DD-r2SCANH run on Sc2InYN4 (space group P2/m, #10) finished: computed minimum direct band gap = 1.946 eV
SevenNet-l3i5 (machine-learned potential) run on Bi4Se3O4 (space group Amm2) finished: E_form = -0.86 eV/atom
HSE06 hybrid DFT run on Al3As2Sb (space group P3m1) finished: computed electronic band gap = 1.36 eV
r2SCAN meta-GGA run on Sr2PtNi3 (space group R-3m), on the lattice of Sr2PtPd3 finished: computed electronic band gap = 0.00 eV
EAM (force field) run on WAl5 (space group R32, #155), +3.6% strain along the [1-100] axis, no transverse cell relaxation (remark: doubtful: it relaxed to a cell whose proportions differ from the given one's by over 8%) finished: frequency of the lowest Γ-point optical mode (negative values denote imaginary frequencies) = 39.96 cm^-1
vdW-DF2 run on Cu3Au-type Pt3Cd (remark: doubtful) finished: mean Fermi velocity ⟨v_F⟩ = 3.507 10⁵ m/s
SevenNet-0 (machine-learned potential) run on Zr2NbSb (space group Ama2, #40) finished: E_form = -0.33 eV/atom
r2SCAN+rVV10 run on LiSc2NbO6 (space group R3) (remark: doubtful) finished: conduction-band effective mass = 2.38 m0